DFT results

r2SCAN shifted to the HSE06 gap + spin-orbit coupling predicts that TiBi12O20 in I23 has an onset of direct absorption at 10 per μm of 3.72 eV, a direct absorption at 589 nm of 0.00 per μm and an efficiency of an ideal solar cell 0.5 μm thick by direct absorption of 1.1 %.